DFT results

| compound | space group | system | method | result |
|---|---|---|---|---|
| cubic SiO2 | Fd-3m, no. 227 | uniaxial [001] strain of -2.4% | Vashishta (force field) | elastic strain energy 1.133 meV atom⁻¹; uniaxial normal stress (compression negative) -0.820 GPa |
| FePt2Ni | P4/mmm | -1% uniaxial strain along [001] | SevenNet-0 (machine-learned potential) | elastic strain energy 0.427 meV atom⁻¹; uniaxial normal stress (compression negative) -0.962 GPa |
| monoclinic ordered Sn0.5Si0.5O2 | Cc, no. 9 | +1.8% shear deformation between [010] and [001] | DFT (PBE) | elastic strain energy 0.327 meV atom⁻¹; τ 0.258 GPa |
| monoclinic ordered TiSi0.625Ge0.375 | Pm, no. 6 | +2% equibiaxial strain in (001), other strain components zero | MACE-MPA-0 (machine-learned potential) | elastic strain energy 11.02 meV atom⁻¹; average in-plane normal stress (+ tensile, − compressive) 5.455 GPa |
| orthorhombic MnAs | Pnma, no. 62 | biaxially strained by -0.5% in the (001) plane | PET-OMat-S (machine-learned potential) | elastic strain energy 0.504 meV atom⁻¹; average in-plane normal stress (+ tensile, − compressive) -1.167 GPa |
| tetragonal AlCuO2 | I-42d, no. 122 | biaxially strained by +0.8% in the (001) plane | SevenNet-0 (machine-learned potential) | elastic strain energy 0.649 meV atom⁻¹; average in-plane normal stress (+ tensile, − compressive) 1.133 GPa |
| trigonal PbSiC2 | P3m1, no. 156 | biaxially strained by -1% in the (10-10) plane | DFT (PBE) | elastic strain energy 2.977 meV atom⁻¹; average in-plane normal stress (+ tensile, − compressive) -3.386 GPa |
| orthorhombic ordered Ge0.5Si2Sn0.5C2 | Imm2, no. 44 | +2% equibiaxial strain in (001), other strain components zero | MACE-MPA-0 (machine-learned potential) | elastic strain energy 9.650 meV atom⁻¹; average in-plane normal stress (+ tensile, − compressive) 5.573 GPa |
| rhombohedral Sb2Te3 | R-3m, no. 166 | biaxially strained by -4.5% in the (0001) plane | MACE-MPA-0+D3(BJ) (machine-learned potential) | elastic strain energy 22.16 meV atom⁻¹; average in-plane normal stress (+ tensile, − compressive) -2.636 GPa |
| tetragonal ordered AlAs0.5Sb0.5 | P-4m2, no. 115 | +2% [110] uniaxial strain, lateral dimensions fixed | PET-MAD-S 1.6 (machine-learned potential) | elastic strain energy 2.818 meV atom⁻¹; uniaxial normal stress (compression negative) 1.714 GPa |
| H | I4/mmm | +1.2% uniaxial strain along [001] | PET-MAD-S 1.6+D3(BJ) (machine-learned potential) | elastic strain energy 0.074 meV atom⁻¹; uniaxial normal stress (compression negative) 0.073 GPa |
| Cd7S5Se2 | R3m | +2% uniaxial strain along [1-100] | Stillinger-Weber (force field) | elastic strain energy 3.032 meV atom⁻¹; uniaxial normal stress (compression negative) 1.899 GPa |
| rhombohedral Rh3MoZr2 | R-3m, no. 166 | biaxially strained by -3% in the (0001) plane | PET-OMat-S (machine-learned potential) | elastic strain energy 31.41 meV atom⁻¹; average in-plane normal stress (+ tensile, − compressive) -10.29 GPa |
| Hf3ZrO8 | P-4m2 | +2% biaxial strain in the (100) plane | SevenNet-0 (machine-learned potential) | elastic strain energy 5.699 meV atom⁻¹; average in-plane normal stress (+ tensile, − compressive) 3.722 GPa |
| SnGeO4 | Pmn21 | +2% uniaxial strain along [100], other dimensions held | PET-OMAD-S (machine-learned potential) | elastic strain energy 5.315 meV atom⁻¹; uniaxial normal stress (compression negative) 7.722 GPa |
| Sn3CdO4 | - | nanosheet, ΔL/L_0 = +2% along the in-plane direction orthogonal to a shortest lattice vector, other dimensions clamped | DFT (PBEsol) | elastic strain energy 2.631 meV atom⁻¹; uniaxial membrane stress (negative in compression) 1.219 N/m |
| orthorhombic ordered Sr0.5Ca0.5CO3 | Pmc21, no. 26 | biaxially strained by +0.75% in the (001) plane | CHGNet 0.3.0 (machine-learned potential) | elastic strain energy 0.381 meV atom⁻¹; average in-plane normal stress (+ tensile, − compressive) 0.612 GPa |
| Pb2Hg2SeTe3 | Cm | +2.4% uniaxial strain along [010], other dimensions held | SevenNet-0 (machine-learned potential) | elastic strain energy 2.490 meV atom⁻¹; uniaxial normal stress (compression negative) 0.910 GPa |
| NbWMo2Se8 | Pmm2 | +1.6% biaxial strain in the (010) plane, other dimensions held | PBE+D3(BJ) | elastic strain energy 6.627 meV atom⁻¹; average in-plane normal stress (+ tensile, − compressive) 3.333 GPa |
| kesterite-type SnZnCu2S4 | - | uniaxial [001] strain of +1% | PET-OMat-S (machine-learned potential) | elastic strain energy 0.299 meV atom⁻¹; uniaxial normal stress (compression negative) 0.481 GPa |
| Hg2SSe | P3m1 | +2.4% biaxial strain in the (0001) plane, other dimensions held | PET-OMat-S (machine-learned potential) | elastic strain energy 10.02 meV atom⁻¹; average in-plane normal stress (+ tensile, − compressive) 2.188 GPa |
| tetragonal ordered PbZr0.5Ti0.5O3 | P4mm, no. 99 | biaxially strained by -3.6% in the (100) plane | CHGNet 0.3.0 (machine-learned potential) | elastic strain energy 15.83 meV atom⁻¹; average in-plane normal stress (+ tensile, − compressive) -4.904 GPa |
| orthorhombic MnZnTe2 | Pmmm, no. 47 | biaxially strained by +2.25% in the (010) plane | SevenNet-l3i5 (machine-learned potential) | elastic strain energy 6.327 meV atom⁻¹; average in-plane normal stress (+ tensile, − compressive) 1.864 GPa |
| orthorhombic ordered Si0.5Ge0.5 | Imm2, no. 44 | biaxially strained by -0.5% in the (001) plane | DFT (PBEsol) | elastic strain energy 0.531 meV atom⁻¹; average in-plane normal stress (+ tensile, − compressive) -0.750 GPa |